Computed values

Q: What does MACE-MPA-0 (machine-learned potential) give for monoclinic NiCuAg$_{3}$ (space group #8)?
A: The softest optical mode frequency at q = 0 (negative if unstable) is 90.27 cm⁻¹.

Task: estimate the DFT-LDA result for orthorhombic CaPbTi$_{2}$O$_{6}$ (space group #38) (remark: doubtful: it relaxed to a cell whose proportions differ from the given one's by over 8%).
Answer: theoretical energy gap 1.7 eV

Q: What does r2SCAN+rVV10 give for FrKBr2 (space group R-3m)?
A: The volume is 42 Å³/atom.

Q: What does GFN1-xTB (tight binding) give for trigonal SnGe$_{12}$Si$_{3}$ (space group #156) (remark: without LO-TO splitting)?
A: The maximum zone-center phonon frequency (no LO-TO splitting) is 316 cm⁻¹.

Q: What does BEEF-vdW give for tetragonal TaMnRh$_{2}$ (space group #123) (remark: doubtful)?
A: The volume is 15 Å³/atom.

Q: What does r2SCAN meta-GGA give for tetragonal TiMoCN (space group #119)?
A: The volumetric mass density is 7.081 g/cc, the average nearest-neighbour interatomic distance is 2.119 Å, the cell parameter a is 4.306 Å, the c-axis length is 8.592 Å and the mean distance d$_{avg}$ of the 6 nearest atoms from the Mo site is 2.165 Å.

Task: estimate the rev-vdW-DF2 result for rhombohedral Ga$_{3}$Al$_{2}$AsSb$_{4}$ (space group #160) (under uniaxial strain of -2.4% in the [0001] direction).
Answer: theoretical energy gap 0.0 eV

Q: What does MACE-MPA-0 (machine-learned potential) give for rhombohedral Na$_{2}$HfTeO$_{6}$ (space group #148)?
A: The volume is 12 Å³/atom.

Task: estimate the DFT (PBEsol) result for trigonal Co$_{2}$Cd$_{2}$Ge (space group #164).
Answer: c$_{33}$ 148.7 GPa, c$_{44}$ 60.67 GPa, ν$_{H}$ 0.325, longitudinal sound velocity v$_{l}$ (polycrystalline) 4.598 km/s, v$_{t}$ (polycrystal) 2.341 km/s and elastic Debye temperature θ$_{D}$ 313.5 K

Task: estimate the HSE06 hybrid DFT result for orthorhombic GeSiO$_{4}$ (space group #65) ((010) in-plane biaxial strain of +0.8%).
Answer: theoretical E$_{g}$^dir 5.041 eV

Task: estimate the r2SCAN+D3(BJ) result for trigonal RaMgPH (space group #156) ((0001) in-plane biaxial strain of -0.5%).
Answer: theoretical energy gap 2.4 eV

Q: What does PET-OMat-S (machine-learned potential) give for CuZn2AlTe4 (space group I-42m)?
A: The softest optical mode frequency at q = 0 (negative if unstable) is 53.95 cm⁻¹, the lattice thermal conductivity (κ$_{xx}$ + κ$_{yy}$ + κ$_{zz}$)/3 at 300 K is 8.175 W/(m·K), the lattice thermal conductivity perpendicular to the c axis at 300 K is 8.318 W/(m·K), the κ$_{L}$ along the c axis at 300 K is 7.890 W/(m·K) and the isotropic average of the lattice thermal conductivity tensor at 300 K in the absence of isotopic disorder is 8.371 W/(m·K).

Q: What does GW (G₀W₀@r2SCAN) give for monoclinic Mg$_{2}$TiO$_{4}$ (space group #12) (using the Mg$_{2}$ZrO$_{4}$ cell parameters)?
A: The theoretical energy gap is 4.5 eV.

Task: estimate the r2SCAN meta-GGA result for rhombohedral Si$_{3}$Ge$_{7}$ (space group #160).
Answer: cell parameter a 3.959 Å, c-axis length 48.47 Å, volumetric mass density 4.487 g/cc, average nearest-neighbour interatomic distance 2.415 Å, shortest Ge–neighbor distance in the first coordination shell 2.398 Å and longest Ge bond length in the first coordination shell 2.451 Å

Task: estimate the DFT-LDA result for rhombohedral KNbO$_{3}$ ((0001) in-plane biaxial strain of +2%).
Answer: average electronic part of the relative permittivity 5.125, mean long-wavelength refractive index 2.264 and refractive index difference n$_{e}$ − n$_{o}$ -0.152
Experiment gives unstrained KNbO3 (Amm2) an electronic permittivity of 4.5 (single crystal, at 1060 nm, square of refractive index at 1.06 um) and a refractive index of 2.33 (at 633 nm). Experiment gives unstrained KNbO3 (orthorhombic, Amm2) a size of the birefringence of 0.1323 (single crystal, at 1064 nm).

Task: estimate the LDA (VWN) result for PtNi4Al5 (space group P4/mmm).
Answer: theoretical energy gap 0.0 eV

Task: estimate the r2SCAN meta-GGA result for cubic Sr$_{2}$Pb (space group #225).
Answer: softest optical mode frequency at q = 0 (negative if unstable) 90.55 cm⁻¹, lattice thermal conductivity (κ$_{xx}$ + κ$_{yy}$ + κ$_{zz}$)/3 at 300 K 2.900 W/(m·K) and isotropic average of the lattice thermal conductivity tensor at 300 K in the absence of isotopic disorder 2.908 W/(m·K)

Task: estimate the r2SCAN meta-GGA result for orthorhombic SrAlSi (space group #63).
Answer: formation enthalpy -0.3 eV/atom

Q: What does SevenNet-l3i5+D3(BJ) (machine-learned potential) give for rhombohedral Ga$_{2}$SeS (space group #160) (under uniaxial strain of +1% in the [1-100] direction)?
A: The softest optical mode frequency at q = 0 (negative if unstable) is 14.08 cm⁻¹.

Q: What does PBEsol+SOC give for triclinic TiAgF$_{6}$ (space group #2) ((001) in-plane biaxial strain of +1.5%)?
A: The theoretical energy gap is 0.1 eV.

Task: estimate the r2SCAN meta-GGA result for tetragonal W$_{2}$Cu$_{3}$Zn (space group #123).
Answer: phonon resistivity ρ$_{ph}$ perpendicular to c at T = 300 K 9.800 μΩ-cm, c-axis electron-phonon resistivity at 300 K 28.09 μΩ-cm, electron-phonon coupling constant λ 0.487 and electron mean free path (EMFP) at 300 K 9.884 nm

Q: What does r2SCAN+SOC give for monoclinic Si$_{4}$GeSn$_{3}$ (space group #3) (under uniaxial strain of -1.2% in the [001] direction)?
A: The volume is 25 Å³/atom.

Q: What does r2SCAN meta-GGA give for rhombohedral Ga$_{4}$B$_{3}$Sb$_{7}$ (space group #160) (remark: without LO-TO splitting)?
A: The maximum zone-center phonon frequency (no LO-TO splitting) is 549 cm⁻¹.

Q: What does r2SCAN meta-GGA give for KAuO2 (space group C2/m)?
A: The electron effective mass is 0.90 m_0.